Compound & Space group & System & Theory & Remark & Result \\
\hline
TiRuRh2 & P4/mmm & on the lattice of TiRuNi2 & LAK & - & DOS within ~0.2 eV of E$_{F}$ 0.958 states/eV per atom; average band velocity magnitude at E$_{F}$ 4.255 10⁵ m/s \\
rhombohedral Al$_{3}$Ga$_{2}$P$_{2}$N$_{3}$ & #160 & - & PBEsol & - & DOS within ~0.2 eV of E$_{F}$ 0.082 states/eV per atom; VRH shear modulus G 60.02 GPa; polycrystalline Young's modulus (Hill) 154.9 GPa; elastic modulus C$_{11}$ 200.9 GPa; elastic modulus C$_{12}$ 77.17 GPa; elastic modulus C$_{13}$ 69.24 GPa \\
Ti3MoCN & Imm2 & - & r2SCAN+SOC & - & DOS within ~0.2 eV of E$_{F}$ 0.453 states/eV per atom \\
orthorhombic AlTa$_{3}$C & #63 & constrained to the Ta$_{3}$GaC lattice & r2SCAN & - & DOS within ~0.2 eV of E$_{F}$ 0.362 states/eV per atom \\
trigonal ZrHfS$_{2}$Te$_{2}$ & #164 & (0001) biaxial strain, ε = +1.5% & HSE06 & - & DOS within ~0.2 eV of E$_{F}$ 0.226 states/eV per atom \\
tetragonal CuCaO$_{2}$ & #123 & - & r2SCAN & - & DOS within ~0.2 eV of E$_{F}$ 0.172 states/eV per atom; average band velocity magnitude at E$_{F}$ 6.819 10⁵ m/s \\
trigonal MoHfS$_{3}$Te & #156 & (0001) biaxial strain, ε = +1.6% & LDA & - & DOS within ~0.2 eV of E$_{F}$ 0.347 states/eV per atom; strain energy E$_{s}$ 6.551 meV per atom; mean in-plane normal stress in the tension-positive convention 3.319 GPa \\
CaLa2GeO & P4/mmm & on the lattice of CaLa2SnO & PBEsol & - & DOS within ~0.2 eV of E$_{F}$ 0.866 states/eV per atom; direction-averaged ω$_{p}$ 3.937 eV; in-plane Drude plasma frequency 3.982 eV; c-axis Drude plasma frequency 3.847 eV; ⟨ρλ⟩ (orientational average) 13.67 10⁻¹⁶ Ω m²; basal-plane ρλ 13.39 10⁻¹⁶ Ω m² \\
orthorhombic Mo$_{3}$TaTi$_{2}$ & #65 & uniaxial [100] strain of -1% & r2SCAN+SOC & - & DOS within ~0.2 eV of E$_{F}$ 1.463 states/eV per atom; strain energy E$_{s}$ 0.379 meV per atom; uniaxial normal stress (compression negative) -0.665 GPa \\
trigonal VMo$_{3}$Ta$_{2}$C$_{3}$ & #156 & constrained to the Ta$_{2}$Nb$_{3}$VC$_{3}$ lattice & r2SCAN+D3(BJ) & - & DOS within ~0.2 eV of E$_{F}$ 0.460 states/eV per atom \\
orthorhombic Ga$_{3}$CuMg$_{2}$ & #25 & - & WC & - & DOS within ~0.2 eV of E$_{F}$ 0.330 states/eV per atom \\
tetragonal GaAgSrN & #129 & constrained to the SrCuGaN lattice & HSE06 & doubtful & DOS within ~0.2 eV of E$_{F}$ 0.194 states/eV per atom \\
tetragonal PtRu & #123 & - & r2SCAN & - & DOS within ~0.2 eV of E$_{F}$ 1.358 states/eV per atom; average band velocity magnitude at E$_{F}$ 4.935 10⁵ m/s \\
cubic V$_{2}$Hf & - & constrained to the TaV$_{2}$ lattice & r2SCAN+rVV10 & - & DOS within ~0.2 eV of E$_{F}$ 1.877 states/eV per atom \\
tetragonal Ni$_{2}$SrSi$_{2}$N & #139 & uniaxial [100] strain of +1% & LDA & - & DOS within ~0.2 eV of E$_{F}$ 0.334 states/eV per atom; strain energy E$_{s}$ 0.523 meV per atom; uniaxial normal stress (compression negative) 1.212 GPa \\
hexagonal AlZnCu$_{6}$ & #187 & - & rMS-RPBEl & - & DOS within ~0.2 eV of E$_{F}$ 0.316 states/eV per atom \\
tetragonal MnCuLaGe$_{2}$ & #119 & - & PBEsol+SOC & - & DOS within ~0.2 eV of E$_{F}$ 0.514 states/eV per atom; largest single-site spin moment (m$_{max}$) 3.142 μB; magnitude of the largest atomic orbital magnetic moment 0.012 μB \\
orthorhombic RhV & #65 & - & r2SCAN & - & DOS within ~0.2 eV of E$_{F}$ 0.596 states/eV per atom; average band velocity magnitude at E$_{F}$ 3.102 10⁵ m/s \\
tetragonal BiNbHf$_{2}$ & #123 & constrained to the Hf$_{2}$NbSb lattice & HSE06 & - & DOS within ~0.2 eV of E$_{F}$ 0.469 states/eV per atom; average band velocity magnitude at E$_{F}$ 5.459 10⁵ m/s \\
trigonal W$_{3}$Ti$_{2}$CN$_{4}$ & #156 & - & r2SCAN+rVV10 & - & DOS within ~0.2 eV of E$_{F}$ 0.398 states/eV per atom \\
tetragonal RuCuCaGe$_{2}$ & #119 & - & HSE06 & - & DOS within ~0.2 eV of E$_{F}$ 0.467 states/eV per atom; VRH shear modulus G 49.44 GPa; polycrystalline Young's modulus (Hill) 127.1 GPa; elastic modulus C$_{11}$ 158.5 GPa; elastic modulus C$_{12}$ 58.96 GPa; elastic modulus C$_{13}$ 74.99 GPa \\
Mg3Zr2 & R-3m & - & LDA (VWN) & - & DOS within ~0.2 eV of E$_{F}$ 0.807 states/eV per atom \\
trigonal SnSi$_{6}$C & #156 & under 10 GPa pressure & HSE06 & - & DOS within ~0.2 eV of E$_{F}$ 0.114 states/eV per atom \\
tetragonal GaAgAu$_{5}$ & #123 & - & r2SCAN & doubtful & DOS within ~0.2 eV of E$_{F}$ 0.323 states/eV per atom \\